Computed values

optB88-vdW predicts that TiHf2SiO8 (P2/m, monoclinic) (at 3 GPa) has an orientationally averaged effective hole mass (harmonic average) of 1.798 m_0.
MS2 predicts that In2O3 (C2/m, monoclinic) (at 10 GPa) has an orientationally averaged effective hole mass (harmonic average) of 1.181 m_0.
r2SCAN gives MgZn4STe4 (I-4m2) (+1.5% uniaxial strain along [110]) an orientationally averaged effective hole mass (harmonic average) of 0.315 m_0, a ΔE vs. the undeformed cell of 0.788 meV/atom and a uniaxial stress (tension positive) of 0.638 GPa.
PBEsol gives TiCd6O8 (Fm-3m, cubic) (at 4 GPa) (remark: doubtful: the gap is so narrow that the bands may be inverted) an orientationally averaged effective hole mass (harmonic average) of 0.826 m_0.
LDA predicts that TiCu2BaS4 (I222, orthorhombic) has an orientationally averaged effective hole mass (harmonic average) of 0.513 m_0.
r2SCAN+D3(BJ) predicts that C6H3Cl2NO2 (P21/m) (remark: doubtful) has an orientationally averaged effective hole mass (harmonic average) of 4.589 m_0.
r2SCAN+SOC predicts that CsHI2 (I4/mcm, tetragonal) (-1% uniaxial strain along [100]) has an orientationally averaged effective hole mass (harmonic average) of 0.805 m_0, a ΔE vs. the undeformed cell of 0.139 meV/atom and a uniaxial stress (tension positive) of -0.104 GPa.
GLLB-SC predicts that InGaP2 (P3m1) (+1.5% biaxial strain in the (0001) plane) has an orientationally averaged effective hole mass (harmonic average) of 0.234 m_0.
r2SCAN predicts that LuTlTe2 (P63/mmc, hexagonal) has an orientationally averaged effective hole mass (harmonic average) of 0.231 m_0, an arithmetic mean of the Voigt and Reuss shear moduli of 20.19 GPa, a polycrystalline Young's modulus (Hill) of 50.69 GPa, a C11 of 59.80 GPa and a C12 of 20.59 GPa.
r2SCAN gives Sb2STe2 (Cm) an orientationally averaged effective hole mass (harmonic average) of 0.365 m_0.
BLYP gives BiInKCs (R3m, rhombohedral) (at 1 GPa) an orientationally averaged effective hole mass (harmonic average) of 0.672 m_0.
MS0 predicts that CsRbPtC2 (P3m1) (remark: doubtful) has an orientationally averaged effective hole mass (harmonic average) of 0.339 m_0.
OFR2 gives Ta3Bi4LiO14 (C2/c, monoclinic) an orientationally averaged effective hole mass (harmonic average) of 1.326 m_0.
LDA predicts that ZrMgO3 (P4mm, tetragonal) has an orientationally averaged effective hole mass (harmonic average) of 1.797 m_0.
r2SCAN predicts that CsIF6 (R-3m, rhombohedral) (remark: doubtful) has an orientationally averaged effective hole mass (harmonic average) of 5.010 m_0.
TASK gives zinc-blende BeSe (-3% biaxial strain in the (111) plane) an orientationally averaged effective hole mass (harmonic average) of 0.367 m_0.
LDA predicts that ZrSnSSe3 (P21/m, monoclinic) has an orientationally averaged effective hole mass (harmonic average) of 0.687 m_0.
revTPSS gives IrNTe (P21/c) (remark: doubtful) an orientationally averaged effective hole mass (harmonic average) of 0.738 m_0.
LDA gives Ca3SO6 (R-3) (on the lattice of Ca3SeO6) an orientationally averaged effective hole mass (harmonic average) of 2.304 m_0.
PBEsol predicts that Ga3Fe (P42/mnm, tetragonal) (-1.5% uniaxial strain along [100]) has an orientationally averaged effective hole mass (harmonic average) of 1.544 m_0, a ΔE vs. the undeformed cell of 1.864 meV/atom and a uniaxial stress (tension positive) of -2.513 GPa.
r2SCAN gives Fr3HF2 (P-3m1) an orientationally averaged effective hole mass (harmonic average) of 7.403 m_0, an arithmetic mean of the Voigt and Reuss shear moduli of 8.88 GPa, a polycrystalline Young's modulus (Hill) of 22.86 GPa, a C11 of 29.02 GPa and a C12 of 10.96 GPa.
PBEsol gives Cu2SrO2 (I41/amd, tetragonal) (+2% biaxial strain in the (100) plane) an orientationally averaged effective hole mass (harmonic average) of 0.708 m_0, a ΔE vs. the undeformed cell of 5.797 meV/atom and an average in-plane stress (σ_xx + σ_yy)/2 (tensile > 0) of 3.266 GPa.
r2SCAN+rVV10 predicts that ZrBaN2 (P4/nmm, tetragonal) (+1.5% uniaxial strain along [001]) has an orientationally averaged effective hole mass (harmonic average) of 0.531 m_0, a ΔE vs. the undeformed cell of 1.159 meV/atom and a uniaxial stress (tension positive) of 1.474 GPa.
r2SCAN gives SnHf3O8 (R-3m, rhombohedral) (at 15 GPa) an orientationally averaged effective hole mass (harmonic average) of 0.883 m_0.
PBEsol predicts that CdGeTeO6 (P312, trigonal) (remark: doubtful) has an orientationally averaged effective hole mass (harmonic average) of 1.217 m_0.
LDA predicts that C11H15CuCl2N2O2 (P1, triclinic) (at 2 GPa) has an orientationally averaged effective hole mass (harmonic average) of 3.258 m_0.
r2SCAN+D4 gives C14H12O8S4 (P-1) (+1% uniaxial strain along [001]) an orientationally averaged effective hole mass (harmonic average) of 2.243 m_0.
BLYP+D3(BJ) predicts that gamma-Ge3N4 (Fd-3m, cubic) (-2.4% biaxial strain in the (110) plane) has an orientationally averaged effective hole mass (harmonic average) of 0.901 m_0, a ΔE vs. the undeformed cell of 19.04 meV/atom and an average in-plane stress (σ_xx + σ_yy)/2 (tensile > 0) of -12.68 GPa.
r2SCAN+D3(BJ) predicts that C3H5ClN2O (P21/c, monoclinic) (remark: doubtful) has an orientationally averaged effective hole mass (harmonic average) of 3.526 m_0.
PBEsol predicts that Cd5PbS3Se3 (P3m1) has an orientationally averaged effective hole mass (harmonic average) of 0.389 m_0.
r2SCAN predicts that coesite (SiO2) (C2/c, monoclinic) (+1.6% biaxial strain in the (010) plane, other dimensions held) has an orientationally averaged effective hole mass (harmonic average) of 4.251 m_0, a ΔE vs. the undeformed cell of 4.459 meV/atom and an average in-plane stress (σ_xx + σ_yy)/2 (tensile > 0) of 4.482 GPa.
LDA predicts that calcite-type MnCO3 (+2% uniaxial strain along [0001]) (remark: doubtful) has an orientationally averaged effective hole mass (harmonic average) of 3.040 m_0.